Calculated properties

According to r2SCAN+SOC, the (1 0 0) surface plane of YRhAu2 (I4/mmm) (6.0 Å thin film) has a surface energy of 1.73 J/m2.

At the PBEsol level, the (11-20) surface of KLi2AcBi2 (P-3m1) (7.3 Å film) shows a surface energy of 0.64 J/m2.